Computed values

CHCO adsorbed on Ru(0001) with an O precoverage of 11.8 nm⁻², periodic surface cell of 1.02 square nanometres by rev-vdW-DF2 (remark: an adsorbed state may be short-lived) → nearest surface Ru distance from adsorbate C 2.12 angstrom, adsorbate C–H bond length 1.10 angstrom, C–C bond distance in the adsorbate 1.35 angstrom, adsorbate C–O bond length 1.15 angstrom